DFT results

When the reaction O(surface) + 2 HF(g) → 2 F(surface) + H2O(g) on initially clean rutile TiO₂(110) with 0.9 O atoms per nm² each replaced by 2 F atoms (1.15 nm² cell) is calculated with HSE06//r²SCAN+rVV10 (remark: not checked against measurements; a rebuilt layer, which a real surface needn't reach; sensitive to the slab's thickness), the mean reaction energy (from zero up to this coverage) is -1.82 eV.
When the reaction HCl(g) → HCl(surface, split or whole) on β-Si₃N₄ (10-10) facet taken from the bare state to a loading of 0.8 adsorbed HCl per nm² (1.32 nm² cell) is calculated with rev-vdW-DF2//r²SCAN+rVV10 (remark: not checked against measurements; a rebuilt layer, which a real surface needn't reach), the mean reaction energy (from zero up to this coverage) is -3.98 eV.
When the reaction HF(g) → F(surface) + 1/2 H2(g) on Ru(0001), with a quarter layer of O in hcp hollows (2×2), after adsorbing 4.0 F per nm² (1.01 nm² cell) is calculated with r²SCAN+rVV10 (remark: this method missed its lab check), the mean reaction energy (from zero up to this coverage) is -0.37 eV.
When the reaction HCl(g) → HCl(surface, split or whole) on HCl-adsorbed a-InGaZnO₄ (6.0 HCl/nm², initially bare surface) (1.16 nm² cell) is calculated with r²SCAN+rVV10 (remark: not checked against measurements; a rebuilt layer, which a real surface needn't reach; one patch of a glass that a learned potential made), the mean reaction energy (from zero up to this coverage) is -1.95 eV and the mean reaction energy (from 3.4 per nm² up to this coverage) is -1.41 eV.
We ran r²SCAN+rVV10 on the reaction H2O(g) → O(surface) + H2(g) on 4H-SiC(0001), with one H on each top Si atom, after adsorbing 12.2 O per nm² (0.98 nm² cell) (remark: this method missed its lab check on metals; a rebuilt layer, which a real surface needn't reach; on the hexagonally stacked one of this polytype's two terraces) and found that its mean reaction energy (from zero up to this coverage) is -2.02 eV.
When the reaction NH3(g) → N(surface) + 3/2 H2(g) on initially bare Ge(100), with buckled dimers (p(2×2)), after adsorbing 9.4 N per nm² (1.28 nm² cell) is calculated with r²SCAN+rVV10 (remark: this method missed its lab check on metals; a rebuilt layer, which a real surface needn't reach), the mean reaction energy (from zero up to this coverage) is 1.05 eV.
When the reaction HF(g) → HF(surface, split or whole) on AlN(10-10) slab with 9.7 HF per nm² adsorbed on its originally bare surface (0.93 nm² cell) is calculated with HSE06//r²SCAN+rVV10 (remark: not checked against measurements; a rebuilt layer, which a real surface needn't reach), the mean reaction energy (from zero up to this coverage) is -2.59 eV and the mean reaction energy (from 6.5 per nm² up to this coverage) is -0.89 eV.
When the reaction OH(surface) + 1/2 Cl2(g) → Cl(surface) + 1/2 O2(g) + 1/2 H2(g) on half-OH, half-H terminated Si(100)-(2×1) surface (one of each per dimer, every OH on the same side of the row) with Cl in place of 0.8 OH per nm² (1.18 nm² cell) is calculated with r²SCAN+rVV10 (remark: this method missed its lab check on metals), the mean reaction energy (from zero up to this coverage) is 1.33 eV.
We ran r²SCAN+rVV10 on the reaction O(surface) + Br2(g) → 2 Br(surface) + 1/2 O2(g) on initially bare wurtzite ZnO(10-10) with 6.0 O per 100 Å² each replaced by 2 Br (1.34 nm² cell) (remark: not checked against measurements) and found that its mean reaction energy (from zero up to this coverage) is -0.84 eV.
We ran RPBE//r²SCAN+rVV10 on the reaction Br(g) → Br(surface) on Br adsorbed on clean Au(100), coverage 3.0 nm⁻² (1.34 nm² cell) (remark: r2SCAN+rVV10 missed its lab check) and found that its mean reaction energy (from zero up to this coverage) is -1.88 eV.
We ran RPBE//r²SCAN+rVV10 on the reaction H(g) → H(surface) on initially bare Al(110), after adsorbing 2.2 H per nm² (0.90 nm² cell) (remark: r2SCAN+rVV10 missed its lab check) and found that its mean reaction energy (from zero up to this coverage) is -2.14 eV.
When the reaction H2S(g) → S(surface) + H2(g) on S adsorbed on clean Mo(100), coverage 10.1 nm⁻² (0.79 nm² cell) is calculated with rev-vdW-DF2//r²SCAN+rVV10 (remark: r2SCAN+rVV10 missed its lab check; r2SCAN+rVV10's magnetism here may be an artefact), the mean reaction energy (from zero up to this coverage) is -2.83 eV.
When the reaction 1/2 H2(g) → H(surface) on H adsorbed on clean Rh(111), coverage 1.3 nm⁻² (0.75 nm² cell) is calculated with RPBE//r²SCAN+rVV10 (remark: r2SCAN+rVV10 missed its lab check; its electronic state is in doubt; r2SCAN+rVV10's magnetism here may be an artefact), the mean reaction energy (from zero up to this coverage) is -0.37 eV.
When the reaction O(surface) + 2 HF(g) → 2 F(surface) + H2O(g) on m-ZrO₂(-111), clean before modification, with 3.0 O nm⁻² converted to 2 F each (1.33 nm² cell) is calculated with HSE06//r²SCAN+rVV10 (remark: not checked against measurements), the mean reaction energy (from zero up to this coverage) is -2.05 eV and the mean reaction energy (from 1.5 per nm² up to this coverage) is -1.87 eV.
When the reaction Cl(g) → Cl(surface) on cubic-phase TaN (100) surface, bare before adsorption, with 5.2 × 10¹⁴ Cl atoms/cm² adsorbed (0.77 nm² cell) is calculated with RPBE//r²SCAN+rVV10 (remark: not checked against measurements; r2SCAN+rVV10's magnetism here may be an artefact; the starting surface has a lower form), the mean reaction energy (from zero up to this coverage) is -3.61 eV.
We ran rev-vdW-DF2//r²SCAN+rVV10 on the reaction HBr(g) → Br(surface) + 1/2 H2(g) on Br adsorbed on clean Ir(111), coverage 7.9 nm⁻² (0.76 nm² cell) (remark: r2SCAN+rVV10 missed its lab check) and found that its mean reaction energy (from zero up to this coverage) is -1.04 eV.
We ran rev-vdW-DF2//r²SCAN+rVV10 on the reaction O(surface) + 2 HBr(g) → 2 Br(surface) + H2O(g) on bare m-HfO₂(001) in a rearranged geometry after 1:2 exchange of oxygen for bromine at 2.8 O sites/nm² (1.05 nm² cell) (remark: not checked against measurements; a rebuilt layer, which a real surface needn't reach) and found that its mean reaction energy (from zero up to this coverage) is -1.66 eV and its mean reaction energy (from 0.9 per nm² up to this coverage) is -1.11 eV.
We ran r²SCAN+rVV10 on the reaction Br(g) → Br(surface) on Br adsorbed on clean Cu(111), coverage 18.2 nm⁻² (0.66 nm² cell) (remark: this method missed its lab check; a rebuilt layer, which a real surface needn't reach) and found that its mean reaction energy (from zero up to this coverage) is -2.33 eV.
We ran RPBE//r²SCAN+rVV10 on the reaction N(surface) + 3 HF(g) → 3 F(surface) + NH3(g) on originally bare TiN(100) in which 1.4 N per nm² were replaced by 3 F apiece (0.71 nm² cell) (remark: not checked against measurements) and found that its mean reaction energy (from zero up to this coverage) is -2.68 eV.
When the reaction 1/2 S2(g) → S(surface) on initially clean NiAl(110) after adsorption of 1.1 S atoms per nm² (0.92 nm² cell) is calculated with RPBE//r²SCAN+rVV10 (remark: r2SCAN+rVV10 missed its lab check), the mean reaction energy (from zero up to this coverage) is -1.99 eV.
We ran HSE06//r²SCAN+rVV10 on the reaction HF(g) → HF(surface, split or whole) on initially bare α-MoO3(010), after adsorbing 7.0 HF per nm² (1.29 nm² cell) (remark: not checked against measurements; a rebuilt layer, which a real surface needn't reach; the slab may be too thin) and found that its mean reaction energy (from zero up to this coverage) is -0.40 eV and its mean reaction energy (from 5.4 per nm² up to this coverage) is -0.61 eV.
We ran rev-vdW-DF2//r²SCAN+rVV10 on the reaction O(g) → O(surface) on Si0.5Ge0.5(100)-(2×1), with one H on each dimer atom, after adsorbing 3.3 O per nm² (1.23 nm² cell) (remark: r2SCAN+rVV10 missed its lab check on metals; a rebuilt layer, which a real surface needn't reach; one random arrangement of the alloy) and found that its mean reaction energy (from zero up to this coverage) is -6.74 eV.
When the reaction OH(surface) + 1/2 Cl2(g) → Cl(surface) + 1/2 O2(g) + 1/2 H2(g) on MgO(111) (hydroxylated, initial bridging OH: 13.1 nm⁻², OH replaced by Cl: 3.3 nm⁻²) (0.92 nm² cell) is calculated with rev-vdW-DF2//r²SCAN+rVV10 (remark: not checked against measurements), the mean reaction energy (from zero up to this coverage) is 1.38 eV.
When the reaction HCl(g) → HCl(surface, split or whole) on HCl-adsorbed a-Al₂O₃ (9.9 HCl/nm², initially bare surface) (1.11 nm² cell) is calculated with rev-vdW-DF2//r²SCAN+rVV10 (remark: not checked against measurements; a rebuilt layer, which a real surface needn't reach; one patch of a glass that a learned potential made), the mean reaction energy (from zero up to this coverage) is -1.00 eV and the mean reaction energy (from 7.2 per nm² up to this coverage) is -0.48 eV.